Simulation summary

Task: estimate the DFT (PBEsol) result for the (11-20) surface of CsNiCl3 (P63/mmc) (10.6 Å film).
Answer: VBM depth below vacuum 5.2 eV